Simulation summary

With DFT (r2SCAN), we obtain for AuLaS$_{2}$ [Pbcm, #57] an absolute value of the nuclear quadrupole coupling constant of gold of 554 MHz and a highest-frequency Au NQR line of 304 MHz. With DFT (r2SCAN), we obtain for YLa$_{4}$N$_{4}$ [C2/m, #12] a V/N of 19.7 Å3/atom. Calculations on the 197Au Mössbauer spectrum of YPdAuSi2 [I-4m2] with DFT (r2SCAN) yield a ΔE$_{Q}$(Au) of -0.37 mm/s, a V$_{zz}$(Au) of -3.47 ×10²¹ V/m² and an asymmetry parameter of the electric field gradient at Au of 0.00. Calculations on Sn-119 Mossbauer data on SnPaLi$_{2}$Se$_{4}$ [P2/m, #10] with DFT (r2SCAN) yield a Sn IS vs. CaSnO$_{3}$ or SnO$_{2}$ of 3.95 mm/s, a ΔE$_{Q}$(Sn) of -0.22 mm/s, a V$_{zz}$(Sn) of 2.57 ×10²¹ V/m² and an asymmetry parameter of the electric field gradient at Sn of 0.31.